Computed values

* trigonal Li3Sr2NbP4 (P-3m1), temperature: 900, bands: hse06, doping: 19: Boltzmann transport with scattering in proportion to the density of states (r2SCAN's bands fitted to HSE06's, with spin-orbit coupling) thermopower at n = 10¹⁹ cm⁻³ and T = 900 K with a scattering rate proportional to the density of states -280 μV/K, Seebeck coefficient α at n_h = 10¹⁹ cm⁻³ and T = 900 K with relaxation time τ ∝ 1/DOS 361 μV/K
* MgCdTe4 (R-3), temperature: 900, doping: 19: scattering in proportion to the density of states in r2SCAN with spin-orbit coupling thermopower at n = 10¹⁹ cm⁻³ and T = 900 K with a scattering rate proportional to the density of states -418 μV/K, Seebeck coefficient α at n_h = 10¹⁹ cm⁻³ and T = 900 K with relaxation time τ ∝ 1/DOS 429 μV/K
* rhombohedral ordered SnTe0.25Se1.75 (R3m), temperature: 900, bands: hse06, doping: 19: Boltzmann transport with scattering in proportion to the density of states (r2SCAN's bands fitted to HSE06's, with spin-orbit coupling) thermopower at n = 10¹⁹ cm⁻³ and T = 900 K with a scattering rate proportional to the density of states -275 μV/K, Seebeck coefficient α at n_h = 10¹⁹ cm⁻³ and T = 900 K with relaxation time τ ∝ 1/DOS -306 μV/K
* monoclinic Sr3SnI2 (C2/m), temperature: 900, bands: hse06, doping: 19: Boltzmann transport with scattering in proportion to the density of states (r2SCAN's bands fitted to HSE06's, with spin-orbit coupling) thermopower at n = 10¹⁹ cm⁻³ and T = 900 K with a scattering rate proportional to the density of states -365 μV/K, Seebeck coefficient α at n_h = 10¹⁹ cm⁻³ and T = 900 K with relaxation time τ ∝ 1/DOS 20 μV/K